{"formula": "shorted Hf₀.₅Zr₀.₅O₂-based FeCAP (Pca21 phase, (001) orientation) with MoSi₂(001) electrodes terminated by silicon", "case": "8 cation planes thick, ordered alloy, tetragonal MoSi2 strained to fit the film, abrupt single-domain model, polarization counted from cubic fluorite, polarized from bottom to top, with one O vacancy in the outermost layer at the top interface, one per 53 Å², neutral cell, planes counted from the interface that the polarization points away from", "xc": "r2SCAN+rVV10", "remark": "not checked against measurements", "DOS(EF) of cation plane 1 [per eV per cation]": 0.088, "DOS(EF) of cation plane 2 [per eV per cation]": 0.0037, "DOS(EF) of cation plane 3 [per eV per cation]": 0.00027, "DOS(EF) of cation plane 4 [per eV per cation]": 2.7e-05, "DOS(EF) of cation plane 5 [per eV per cation]": 3.1e-05, "DOS(EF) of cation plane 6 [per eV per cation]": 0.00040}
{"formula": "Pt(001)/wz-Al₀.₆₇Sc₀.₃₃N(0001)/Pt(001) heterostructure under short-circuit conditions", "case": "8-cation-plane alloy film, zigzag-chain minority-cation order, Pt (fcc) strained to match, abrupt contacts, single-domain state, planes indexed from the contact P points away from", "xc": "r2SCAN+rVV10", "remark": "not checked against measurements; the electrode is strained by up to 5.8%", "DOS(EF) of cation plane 1 [per eV per cation]": 0.027, "DOS(EF) of cation plane 2 [per eV per cation]": 0.0047, "DOS(EF) of cation plane 3 [per eV per cation]": 0.00054, "DOS(EF) of cation plane 4 [per eV per cation]": 0.00014, "DOS(EF) of cation plane 5 [per eV per cation]": 0.00031, "DOS(EF) of cation plane 6 [per eV per cation]": 0.0010}
{"formula": "(001)-oriented polar orthorhombic Hf₀.₅Zr₀.₅O₂ (space group Pca2_1) between short-circuited oxygen-terminated RuO₂(100) electrodes", "case": "8 cation planes thick, ordered alloy, rutile RuO2 strained to fit the film, abrupt single-domain model, polarization counted from cubic fluorite, polarized from bottom to top, with one O moved from the film's outermost layer into the electrode at the bottom interface, one per 79 Å², neutral cell, planes counted from the interface that the polarization points away from", "xc": "r2SCAN+rVV10", "remark": "not checked against measurements; the film became distorted at an interface", "DOS(EF) of cation plane 1 [per eV per cation]": 0.046, "DOS(EF) of cation plane 2 [per eV per cation]": 0.0030, "DOS(EF) of cation plane 3 [per eV per cation]": 0.00030, "DOS(EF) of cation plane 4 [per eV per cation]": 2.2e-05, "DOS(EF) of cation plane 5 [per eV per cation]": 1.3e-05, "DOS(EF) of cation plane 6 [per eV per cation]": 0.00015}
{"formula": "shorted SrRuO₃(001)/BaTiO₃(001)/SrRuO₃(001) MFM stack (tetragonal P4mm ferroelectric, RuO₂ electrode termination)", "case": "9 cation planes thick, ending in BaO, cubic perovskite SrRuO3 strained to fit the film, abrupt single-domain model, polarity named as it started, planes counted from the interface that the polarization points away from", "xc": "r2SCAN+rVV10", "remark": "not checked against measurements; the film lost most of its polarization as it relaxed", "DOS(EF) of cation plane 1 [per eV per cation]": 0.024, "DOS(EF) of cation plane 2 [per eV per cation]": 0.036, "DOS(EF) of cation plane 3 [per eV per cation]": 0.00096, "DOS(EF) of cation plane 4 [per eV per cation]": 0.0014, "DOS(EF) of cation plane 5 [per eV per cation]": 4.7e-05, "DOS(EF) of cation plane 6 [per eV per cation]": 0.0015}